DFT results

We ran HSE06 on r2SCAN geometries on an O atom (bonded to 1 In, 2 Ga and 1 Zn at 1.85 to 2.36 Å) in low-density a-InGaZnO₄ (ρ = 5.24 g/cm³) (defect-free quenched configuration #3) (remark: such values missed their lab check; a learned potential made the glass) and found that its C_Q(¹⁷O) is -3.16 MHz.